formula	symmetry	method	n(W 5d) per atom summed over filled states	tungsten 5d band centre (filled states only, Fermi level at zero) [eV]	n(Fe 3d) per atom summed over filled states	iron 3d band centre (filled states only, Fermi level at zero) [eV]	n(Zn 3d) per atom summed over filled states	zinc 3d band centre (filled states only, Fermi level at zero) [eV]
W-Fe-Zn compound WFe2Zn	No. 225	r2SCAN meta-GGA	5.3	-2.71	6.8	-2.50	9.9	-7.37